Simulation summary

PBEsol predicts that HfZrSnO6 (P3m1) (at 15 GPa) has an effective mass of electrons of 0.78 mₑ.
PBE predicts that ordered Mg<sub>0.25</sub>Zn<sub>0.75</sub>S (#25) (+2% (001) biaxial strain) has an effective mass of electrons of 0.19 mₑ.
GLLB-SC predicts that HfCl4 (P2/c) (+1% uniaxial strain along [001]) has an effective mass of electrons of 2.55 mₑ.
r2SCAN gives ordered In<sub>0.5</sub>GaAl<sub>0.5</sub>O<sub>3</sub> (#146) (shear strain of +3.38% between the [0001] and [11-20] directions) an effective mass of electrons of 0.27 mₑ.
r2SCAN predicts that Rb<sub>2</sub>SnAs<sub>2</sub> (#72) has an effective mass of electrons of 0.19 mₑ.
PBEsol predicts that BaSrZr2O6 (Amm2) (+3% shear strain between [010] and [001]) has an effective mass of electrons of 0.60 mₑ.
PBE predicts that NaInTe<sub>2</sub> (#140) has an effective mass of electrons of 0.21 mₑ.
WC gives Sr<sub>2</sub>HfPbO<sub>6</sub> (#225) an effective mass of electrons of 0.31 mₑ.